Calculated properties

Calculations on C$_{2}$H$_{4}$* → 2 CH$_{2}$* on Co(0001) with rev-vdW-DF2 (remark: not checked against measurements) yield an energy change of the surface reaction, each species adsorbed on its own of 0.48 eV.